DFT results

Task: estimate the DFT-PBEsol result for the (100) facet of Sr3BiS4 (I4/mmm) (film thickness 6.0 Å) (remark: doubtful).
Answer: electron work function 2.30 eV

Q: What does DFT (LDA) give for an indium-for-platinum substitution in Ba4PtO6 (R-3c) (sublattice concentration 1/4) (remark: doubtful: it includes the strain energy of another functional's geometry)?
A: The substitution energy is -1.25 eV.

Task: estimate the SOGGA result for ZrPS (C2/m).
Answer: density of states within about 0.4 eV of the Fermi energy 0.193 states/eV per atom

Q: What does vdW-DF-C09 give for ZnCdGe2N4 (Pc)?
A: The electron effective mass m* is 0.16 m0.

Task: estimate the PET-OMat-S (machine-learned potential) result for FeCoPt3Ni4 (Cm).
Answer: E_f -0.12 eV per atom

Task: estimate the DFT-HSE06 result for the (11-20) facet of SrRhZnIn (R3m) (film thickness 8.8 Å).
Answer: density of states within about 0.2 eV of the Fermi energy 0.549 states/eV per atom

Q: What does PET-OMAD-S (machine-learned potential) give for In3Al2N2P3 (Imm2)?
A: The volume is 18.9 Å³ per atom.

Q: What does DFT-r2SCAN give for a zinc-for-cadmium substitution in MgCd2HgTe4 (Amm2) (sublattice concentration 1/8)?
A: The substitution energy is 0.07 eV.

Q: What does optB88-vdW give for a neutral sulfur-on-tin antisite defect (site 2 of 2) in Ta2Sn2S7Se (P3m1) (48 atoms/cell)?
A: The density of states within about 0.4 eV of the Fermi energy is 0.310 states/eV per atom.

Q: What does HISS give for the (110) surface of CuMoO4 (Cmcm) (9.6 Å film)?
A: The ionization energy is 6.58 eV.

Q: What does DFT-PBEsol give for Be2ZnSe3 (Cc)?
A: The volume is 18.6 Å³ per atom.

Task: estimate the DFT-r2SCAN result for Cd4AlGa3Bi4Te4 (R3m).
Answer: ΔH_mix relative to CdGaBiTe (R3m) and CdAlBiTe (R3m) 0.883 meV per atom

Q: What does DFT-PBEsol give for TaNi4Cu (F-43m)?
A: The density of states within about 0.4 eV of the Fermi energy is 0.710 states/eV per atom.

Task: estimate the PET-OMat-S (machine-learned potential) result for a neutral selenium vacancy (site 8 of 10) in Ta2Nb2MoSe10 (R3m) (pure-element reservoirs, 45-atom supercell) (remark: doubtful: it includes the strain energy of another functional's geometry).
Answer: defect formation enthalpy ΔHf 2.66 eV

Task: estimate the vdW-DF2 result for the (11-20) facet of BaAgBi (P-6m2) (film thickness 12.2 Å).
Answer: electron work function 3.71 eV

Q: What does DFT-r2SCAN give for the (10-10) facet of PtPd2Te6 (R-3) (film thickness 8.1 Å)?
A: The mean nearest-neighbour distance is 2.637 Å, the extent of the slab's atomic coordinates along the surface normal is 6.842 Å and the minimum nearest-neighbour distance is 2.578 Å.